{"compound": "diamond cubic Si", "space_group": "Fd-3m", "system": "interstitial Zr, charge 0, spin 1, about C3v symmetry, nucleus: Si with 4 Si at 2.31 to 2.49 Å and 1 Zr at 2.48 Å, 2.48 Å from the atom with the most spin", "method": "PBEsol on HSE06 geometries", "remark": "the ground state is unsure; not fully relaxed; the isotropic part lacks core polarization", "isotropic ²⁹Si hyperfine coupling a [MHz]": 4.35, "axial ²⁹Si hyperfine coupling b (A∥ = a + 2b) [MHz]": 0.02}
{"compound": "3C-SiC", "space_group": "F-43m", "system": "O on C's site next to interstitial H, in its lowest form at each charge", "method": "r2SCAN", "remark": "the pair may not be bound; not checked against measurements", "lowest principal value of the elastic dipole (positive if it expands the crystal) (charge +3, Fermi level at the valence band top) [eV]": -2.2, "middle principal value of the elastic dipole (positive if it expands the crystal) (charge +3, Fermi level at the valence band top) [eV]": 3.7, "highest principal value of the elastic dipole (positive if it expands the crystal) (charge +3, Fermi level at the valence band top) [eV]": 5.5}
{"compound": "ZnO in the NaCl (B1) structure with 2.08% titanium on the metal sites and compensating metal vacancies on 2.08% of them", "system": "stress-free, one quasi-random Zn46TiO48 cell", "method": "r2SCAN+rVV10", "remark": "this method missed its lab check", "energy relative to the wurtzite phase [meV per formula unit]": 113.9}
{"compound": "first intermediate in the aqueous cleavage of the Si-Si bond of SiF-Si under the dimer of a nine-atom cage cut from Si(100) and capped with H (a cluster model of silicon) by F⁻", "system": "3 further explicit waters, etchant at 1 mol/L, associative path; at this point: adduct", "method": "ωB97M-V/SMD//B3LYP-D4", "Si-Si Wiberg bond order (bond to the leaving group)": 0.81, "intrinsic atomic orbital charge on the central Si [e]": 0.84, "intrinsic atomic orbital charge on the leaving Si [e]": 0.07}
{"compound": "amorphous SiO2 with 4.1 OH per nm², carrying the product of O-H* + Mo(cht)(CO)3 → O-Mo(CO)3(cht·H)*", "system": "reaction Mo(CO)3(cht·H)* + H2 → Mo(CO)2(cht·H)(H2)* + CO, 1.45 nm² cell", "method": "r2SCAN+rVV10", "remark": "not checked against measurements; one patch of a glass that a learned potential made; the slab has a lower form", "reaction energy (from the separated reactants to the separated products) [eV]": 1.07}
{"compound": "N dopant at the O site of amorphous In-Zn-O with cation ratio In:Zn = 1:3", "system": "at an O site originally bonded to Zn at 1.93 Å, Zn at 1.96 Å, In at 2.17 Å, Zn at 2.19 Å", "method": "HSE06", "remark": "a learned potential made the glass; not checked against measurements, and a related check on crystals missed; one site in one model", "reaction energy of filling the O vacancy (negative if favourable) (from ½N2, charge 0 when empty and -1 when filled, Fermi level at the conduction band minimum) [eV]": 0.18, "reaction energy of filling the O vacancy (negative if favourable) (from ½N2, charge +2 when empty and -1 when filled, Fermi level at the conduction band minimum) [eV]": 0.89}
{"compound": "Ti on W's site in amorphous W2N", "system": "mean over sites", "method": "RPBE on r2SCAN geometries", "remark": "not checked against measurements; a learned potential made the glass; sites were chosen for an easy hop of the host's atom", "binding energy to a neighbouring W vacancy (positive if they attract) [eV]": 0.05, "activation energy of the vacancy hop relative to W's own (barrier difference less binding) [eV]": -0.94}
{"compound": "amorphous In-Ga-Zn-O (In:Ga:Zn = 5:1:3)", "system": "O atom (bonded to 2 In and 2 Zn; 3.00 Å from the defect) at an O vacancy (charge +2; the missing O was bonded to 3 In and 1 Zn; nearest metals In at 2.3 Å, In at 2.3 Å, Zn at 2.6 Å, In at 2.6 Å and In at 3.7 Å)", "method": "r2SCAN", "remark": "such values missed their lab check; a learned potential made the glass", "quadrupole coupling C_Q of ¹⁷O [MHz]": -2.80, "field-gradient asymmetry η": 0.77}
{"compound": "beta-Si3N4", "space_group": "P6_3/m", "system": "Ag in an interstitial position (Ag_i), net spin 0 μB at charge -1 and 1 μB at charge -2", "method": "r2SCAN", "remark": "one charge is never the lowest (negative U); one vibration describes it poorly; from an extrapolated curve; such barriers missed their lab check, and real ones can be far lower", "Marcus capture barrier (electron capture at charge -1) [eV]": 0.35, "Marcus capture barrier (hole capture at charge -2) [eV]": 1.13}
{"compound": "the reaction NH2NH* → NHNH* + H* on Cu(111)", "method": "r2SCAN+rVV10//rev-vdW-DF2", "remark": "the same calculation in rev-vdW-DF2 missed its lab check", "activation barrier from the adsorbed reactant [eV]": 1.62}
{"compound": "gas-phase dissociation SeH(NMe2) → SeH + NMe2", "method": "PBE0-D3(BJ)//ωB97X-D3(BJ)", "remark": "not checked against measurements", "bond dissociation energy at 0 K [eV]": 1.95}
{"compound": "monoclinic As2Se3", "space_group": "P2_1/c", "system": "Sn replacing As (SnAs), on the 4e site with 3 Se neighbours at a mean 2.42 Å", "method": "HSE06", "remark": "a charge may not be stable; not checked against measurements", "transition level above valence band (+1/0) [eV]": 0.74, "transition level below conduction band (+1/0) [eV]": 1.31, "transition level above valence band (0/-1) [eV]": 0.85, "transition level below conduction band (0/-1) [eV]": 1.21}